DFT results

monoclinic HfO2 (P21/c), interstitial Ru, charge +2, spin 1, about Ci symmetry, nucleus: Hf with 7 O at 2.04 to 2.21 Å, 2.97 Å from the atom with the most spin, mean of 2 alike | HSE06 (remark: hardly checked against measurements for such a metal; the ground state is unsure; the isotropic part lacks core polarization) | smallest-magnitude principal value of the ¹⁷⁷Hf hyperfine tensor 2.75 MHz | intermediate-magnitude principal value of the ¹⁷⁷Hf hyperfine tensor 3.08 MHz | ¹⁷⁷Hf A-tensor eigenvalue of largest magnitude 3.40 MHz